| compound | space group | functional | mean distance from As to its 2 nearest neighbours [Å] | mean distance from P to its 2 nearest neighbours [Å] |
|---|---|---|---|---|
| monoclinic As3Ba4Hg2P | Cm, #8 | hybrid DFT (HSE06) | 2.887 | 2.674 |